1. a-SiO2 with OH coverage of 4.1 nm⁻², surface Si atom (bonded to 3 O, and to S of the adsorbate; 1.3 Å below the adsorbate-free surface's top heavy atom) beside adsorbed atomic S, coverage 0.69 per nm²: r2SCAN+rVV10 (remark: one small patch, and a learned potential made the glass; the surface is metastable, as it has a lower form; a bond of the surface opens) shortest Si-O bond distance 1.60 Å, largest bond length d(Si–O) 1.64 Å, r(Si_surf–S_ads) 2.15 Å